monoclinic LiTiOF3 (Cc, #9) | r²SCAN | net magnetic moment: 0.0 μB/atom
tetragonal Rb2OsO2Br4 (I4/mmm, #139) | r2SCAN+rVV10 | net magnetic moment: 0.0 μB/atom
tetragonal Co8PdPt (P4/m, #83) | r²SCAN | net magnetic moment: 1.6 μB/atom
hexagonal RbGa2NbO6 (P6322, #182) | r2SCAN+rVV10 | net magnetic moment: 0.0 μB/atom